{"compound": "Y3Ni6N", "space_group": "Immm", "method": "r²SCAN", "crystallographic density Dx [g/cm3]": 6.96, "energy relative to competing phases [meV/atom]": 240, "crystal binding energy relative to isolated atoms [eV per atom]": 4.94, "electronic density of states at the Fermi level N(EF) [per eV per atom]": 0.68}
{"compound": "Y2Pt5Bi", "space_group": "P-3m1", "method": "r²SCAN", "crystallographic density Dx [g/cm3]": 13.88, "energy relative to competing phases [meV/atom]": 179, "crystal binding energy relative to isolated atoms [eV per atom]": 5.71, "electronic density of states at the Fermi level N(EF) [per eV per atom]": 0.64}
{"compound": "La2ScNiPt2C4", "space_group": "Pmm2", "method": "r²SCAN", "crystallographic density Dx [g/cm3]": 8.49, "energy relative to competing phases [meV/atom]": 90, "crystal binding energy relative to isolated atoms [eV per atom]": 6.41, "electronic density of states at the Fermi level N(EF) [per eV per atom]": 0.42}
{"compound": "YbSiBr6", "space_group": "R-3", "method": "r2SCAN+rVV10", "crystallographic density Dx [g/cm3]": 5.09, "energy relative to competing phases [meV/atom]": 227, "crystal binding energy relative to isolated atoms [eV per atom]": 3.17}
{"compound": "ZnGa2O2", "space_group": "Pnnm", "method": "r2SCAN+rVV10", "crystallographic density Dx [g/cm3]": 5.54, "energy relative to competing phases [meV/atom]": 205, "crystal binding energy relative to isolated atoms [eV per atom]": 3.93}
{"compound": "CuNbO4", "space_group": "P21/m", "method": "r²SCAN", "crystallographic density Dx [g/cm3]": 5.13, "energy relative to competing phases [meV/atom]": -9, "crystal binding energy relative to isolated atoms [eV per atom]": 5.57}
{"compound": "La3B2", "space_group": "Pm", "method": "r²SCAN", "crystallographic density Dx [g/cm3]": 5.52, "crystal binding energy relative to isolated atoms [eV per atom]": 5.06, "electronic density of states at the Fermi level N(EF) [per eV per atom]": 0.86}
{"compound": "Co2Cu3", "space_group": "R-3m", "method": "r²SCAN", "crystallographic density Dx [g/cm3]": 9.19, "energy relative to competing phases [meV/atom]": 58, "crystal binding energy relative to isolated atoms [eV per atom]": 4.17, "electronic density of states at the Fermi level N(EF) [per eV per atom]": 0.43}
{"compound": "GdCu3O3", "space_group": "R-3c", "method": "r²SCAN", "crystallographic density Dx [g/cm3]": 7.05, "energy relative to competing phases [meV/atom]": 97, "crystal binding energy relative to isolated atoms [eV per atom]": 5.02}
{"compound": "Sc3N2", "space_group": "P-3m1", "system": "no spin", "method": "r²SCAN", "crystallographic density Dx [g/cm3]": 3.82, "crystal binding energy relative to isolated atoms [eV per atom]": 6.08, "electronic density of states at the Fermi level N(EF) [per eV per atom]": 0.323}
{"compound": "Hf2Si3Bi2", "space_group": "P21/m", "method": "r2SCAN+rVV10", "crystallographic density Dx [g/cm3]": 9.64, "energy relative to competing phases [meV/atom]": 104, "crystal binding energy relative to isolated atoms [eV per atom]": 5.10, "electronic density of states at the Fermi level N(EF) [per eV per atom]": 0.41}
{"compound": "Nb2SeO6", "space_group": "P2_1", "method": "r2SCAN+rVV10", "crystallographic density Dx [g/cm3]": 4.75, "energy relative to competing phases [meV/atom]": 98, "crystal binding energy relative to isolated atoms [eV per atom]": 6.02}